With r2SCAN + T-matrix and Boltzmann transport, we obtain for Te on C's site in 3C-SiC [F-43m] (charge +1, 1 unpaired electron, no free-carrier scattering, 1e20 defects/cm³) (remark: this method missed its lab check on dopants that give free carriers; the defect's scattering is probably a little low; leaves out scattering by the defect's spin or reorientation; may not be converged in the phonon mesh) a suppression of the phonon thermal conductivity at 300 K of 64 % and a thermal resistivity increment ΔW (300 K) of 3.5 m K/kW.